Computed values

crystal & space group & functional & bulk modulus [GPa] & measured \\
\hline
Nb$_5$Cu & P2/m & r2SCAN meta-GGA & 173 & - \\
Sc$_4$SbTeSe$_2$ & P2/m & r2SCAN meta-GGA & 76 & - \\
ordered Mg$_{0.25}$Cd$_{0.25}$Zn$_{0.5}$O & I$\bar{4}$m2 & MACE-MPA-0 (machine-learned potential) & 148 & - \\
CaMg2Rh & Pnma & DFT (PBEsol) & 57 & - \\
ZrCu$_4$Al & F$\bar{4}$3m & PET-OMat-S (machine-learned potential) & 130 & - \\
Ni3Sb & I4/mmm & DFT (PBEsol) & 191 & - \\
LaYCu$_4$Si$_4$ & Cmmm & HSE06 hybrid DFT & 113 & - \\
ilmenite LN & - & DFT (PBEsol) & 89 & LiNbO3 (R3c): bulk modulus = 112 GPa \\